DFT results

O vacancy close to the SiO2/GaN interface for the two polar orientations of GaN, 1.8 Å into the amorphous SiO2 from interface 2, the N face, (000-1), of GaN against SiO2, at a site bonded to 1 Ga + 1 Si by HSE06 (remark: one site in one model; the defect moves or rebonds away from this site; not converged with the cell's size; this method missed its lab check) -> effective correlation energy U (charge +1) -1.39 eV
gaseous PdO2⁺, doublet, cation of: palladium dioxide by r²SCAN-D4//ωB97X-D3(BJ) -> electronic energy of the sextet relative to the doublet 0.74 eV
(Ca, Ti)-codoped w-GaN with Ca on 8.33% and Ti on 8.33% of cation sites, stress-free, one quasi-random Ga40Ca4Ti4N48 cell by r²SCAN+rVV10 -> effective coordination number of Ga 3.9, mean bond length of Ga 1.949 Å, effective coordination number of Ca 4.0, mean bond length of Ca 2.254 Å, effective coordination number of Ti 3.9, mean bond length of Ti 1.941 Å
reaction of Si(OH)3-NH2 (SiN cluster model) with liquid water to break the Si-N bond, 4 further explicit waters, in pure water, associative path by ωB97M-V/SMD//B3LYP-D4 (remark: this method missed its lab check) -> electronic energy of the reactant complex relative to the separated reactants -56.4 kJ/mol, electronic energy of the first transition state relative to the separated reactants (Si-O forms and H transfer) -10.0 kJ/mol, electronic energy of the first intermediate relative to the separated reactants (adduct) -15.9 kJ/mol, electronic energy of the second transition state relative to the separated reactants (2 H transfers) -13.0 kJ/mol, electronic energy of the second intermediate relative to the separated reactants (adduct) -79.1 kJ/mol, electronic energy of the third transition state relative to the separated reactants (Si-N breaks) -57.2 kJ/mol
an isolated pair of neutral Mo and Sb atoms, lowest electronic state found, head-on collision, by centre-of-mass energy by scalar-relativistic LDA (remark: not checked against measurements) -> distance of closest approach (at 1 eV) 1.928 Å, distance of closest approach (at 3 eV) 1.862 Å, distance of closest approach (at 10 eV) 1.714 Å, distance of closest approach (at 30 eV) 1.504 Å, distance of closest approach (at 100 eV) 1.214 Å, distance of closest approach (at 300 eV) 0.950 Å
CH3N(CH3)CH2CN(CH3)CH3* → CH3N(CH2)CH2CN(CH3)CH3* + H* on Ni(111) by rev-vdW-DF2 (remark: this method missed its lab check) -> activation barrier from the adsorbed reactant 0.75 eV
amorphous Si3N4 with surface densities of 4.3 NH2 and 4.3 NH per nm², reaction N-H* + MoO2Br2 → N-MoO2Br* + HBr, 1.16 nm² cell by rev-vdW-DF2//r²SCAN+rVV10 (remark: not checked against measurements; its edge-sharing tetrahedra may be unusually reactive; one patch of a glass that a learned potential made; the adsorbed by-product has given its proton to another atom; the slab has a lower form) -> reaction energy (from the separated reactants to the adsorbed products) -1.33 eV, desorption energy of the gaseous product 1.31 eV
bare RuAl(110), C atom (in C14H17Ru; bonded to H, 2 C and Ru; one of 4 alike) of reacted Ru(EtCp)2 (split into C14H17Ru (on Al and Ru) and H (on Ru)), coverage 1.00 per nm² by r²SCAN on r²SCAN+rVV10 geometries (remark: other products may be lower) -> Bader charge of C (ground state) -0.12 e, Bader charge of C (with the core hole, counting its charge) -1.16 e, adsorbate's gain of Bader electrons with the core hole (which overstates the charge transfer) 0.82, range of the initial-state C 1s shifts over the like atoms (highest less lowest) 0.56 eV
wurtzite AlN (space group P6_3mc), As_Al defect, charge -1, spin 1/2, about Cs symmetry, nucleus: N with 3 Al at 1.82 to 1.83 Å, 2.49 Å from the atom with the most spin by HSE06 (remark: this charge is never the stable one) -> isotropic ¹⁴N hyperfine coupling a 56.8 MHz, axial ¹⁴N hyperfine coupling b (A∥ = a + 2b) 9.96 MHz, quadrupole coupling eQVzz/h of ¹⁴N 0.67 MHz, field-gradient asymmetry η 0.21, net spin on the atom (in its Voronoi cell) 0.208 electrons, net s spin on the atom (in its PAW sphere) 0.021 electrons
SiC (space group F-43m), substitutional S solute on the C site at a coherent (111) twin boundary, a rotation twin, charge 0 by r²SCAN (remark: not checked against measurements; the reference site may not be converged; the charge may not stay on the guest) -> segregation energy (on the site nearest the fault plane, negative if bound) 0.440 eV, segregation energy (on the lowest site near the fault, negative if bound) 0.164 eV, change in the fault energy per 1% of sites (estimated for a dilute random solution) 24.6 mJ/m²
hydrogen–vacancy complex (one H in V_O) in amorphous InGaZnO4 quenched at a rate of 270 K ps⁻¹, mean over 5 sites with 1 In + 1 Ga + 2 Zn around the site by HSE06 (remark: a learned potential made the glass; not checked against measurements; the RPA puts such levels lower in energy; leaves out sites that trap nothing; some of its traps are shallow in r2SCAN, and may ionise in a larger cell) -> transition level below conduction band (+1/-1) -0.54 eV
HNEt2 adsorbed on amorphous SiO2 with 4.1 OH per nm², coverage 0.69 per nm², reacted: C4H12N (with H from the surface, unbound) by rev-vdW-DF2//r²SCAN+rVV10 (remark: the same calculation in r2SCAN+rVV10 missed its lab check; one small patch, and a learned potential made the glass; the surface is metastable, as it has a lower form; other products may be lower) -> reactive adsorption energy from the gas (negative if exothermic) -1.32 eV
Zr(OH)2⁺ formation from gaseous ZrO(OH)2⁺ by neutral loss of O by ωB97M-V//ωB97X-D3(BJ) (remark: not checked against measurements) -> dissociation energy at 0 K 4.22 eV
Mn at the Σ19 (116)[1-10] symmetric tilt grain boundary in bcc Mo, most stable site, one solute atom per 0.61 nm² by r²SCAN -> shortest Mn-Mo distance from the solute 2.47 Å, Bader charge of the Mn solute -0.21 e, Hirshfeld magnetic moment of the Mn solute 2.24 μB, Voronoi volume of the Mn solute 13.8 Å³
t-phase HfO2 (space group P42/nmc), clamped to the polar phase's (001) plane at +1% biaxial strain, in its own lowest orientation by r²SCAN+rVV10 -> volume per cation site 33.64 Å³, mean in-plane stress (positive if tensile) 4.6 GPa
H + As system (two neutral atoms in free space), lowest electronic state found, classical scattering by the repulsive part of the potential, by centre-of-mass energy by scalar-relativistic CCSD(T) (remark: not checked against measurements) -> momentum-transfer cross section (at 100 eV) 0.884 Å², momentum-transfer cross section (at 300 eV) 0.382 Å², momentum-transfer cross section (at 1000 eV) 0.135 Å², momentum-transfer cross section (at 3000 eV) 0.0426 Å²
Cu (space group Fm-3m), Mg_Cu-C_i pair, 108-site supercell, 4.04 Å apart, sharing 1 host neighbour, C beside 6 Cu by RPBE on rescaled r²SCAN geometries (remark: not checked against measurements) -> binding energy (positive if they attract) 0.014 eV
Mg + W system (two neutral atoms in free space), lowest electronic state found, relative to the separate atoms by scalar-relativistic MP2 (remark: not checked against measurements; lacks spin-orbit coupling, which matters here; less sure, as one determinant describes the pair poorly) -> interaction energy (0.9 Å apart) 164.1 eV
reaction TaBr5(g) + 13/4 SiHCl3(g) + 13/4 H2(g) → TaSi2(s) + 5/4 SiBr4(g) + 39/4 HCl(g) by r²SCAN+rVV10//rev-vdW-DF2 (remark: this method missed its lab check, putting depositions too far uphill) -> electronic reaction energy 6.66 eV, reaction free energy with each gas at 1 bar (200 °C) 4.40 eV, reaction free energy with each gas at 1 bar (300 °C) 3.94 eV, reaction free energy with each gas at 1 bar (400 °C) 3.49 eV
the aqueous conversion of [Bi(C2H3N3)(OH)(H2O)4]²⁺ (pentagonal pyramidal, singlet, ligand bound by 1 ring N, protonated at ring N) to [Bi(C2H3N3)(OH)(H2O)5]²⁺ (pentagonal bipyramidal, singlet, ligand bound by 1 ring N, protonated at ring N), balanced by liquid water; ligand, in any protonation state: 1,2,4-triazole by PBE0-D3(BJ)/SMD//B3LYP-D4 with no outer waters (remark: not checked against measurements) -> standard Gibbs energy change at 25 °C 19.1 kJ/mol
gas-phase dissociative ionization e⁻ + BHMe2 → BMe2⁺ + H + 2 e⁻ by PBE0-D3(BJ)//ωB97X-D3(BJ) (remark: not checked against measurements) -> thermochemical threshold energy at 0 K 10.30 eV
Co(CO)3(NO)(ads) on CoSi(100) with Co/Si termination by optB88-vdW//rev-vdW-DF2 (remark: the same calculation in rev-vdW-DF2 missed its lab check; a pose with a barely broken bond is lower; some starts fell apart, so it may be short-lived) -> adsorption energy (negative if bound) -1.93 eV, formation energy (against Co(s), CH4(g), H2O(g), NH3(g) and H2(g)) 6.30 eV
iridium (111) surface, bare before adsorption, with 5.2 × 10¹⁴ N atoms/cm² adsorbed, reaction NH3(g) → N(surface) + 3/2 H2(g), 0.76 nm² cell by rev-vdW-DF2//r²SCAN+rVV10 (remark: r2SCAN+rVV10 missed its lab check) -> mean reaction energy (from zero up to this coverage) 0.73 eV
scission of the B–O bond in the borosilicate glass model cluster B(OH)2-OSi(OH)3 by aqueous NH2O⁻, 3 further explicit waters, etchant at 1 mol/L, associative path by PBE0-D3(BJ)/SMD//B3LYP-D4 (remark: this method missed its lab check; the change with temperature is unreliable) -> log10 of the Eyring rate per bond in s⁻¹ (80 °C, 1 mol/L of etchant) 5.4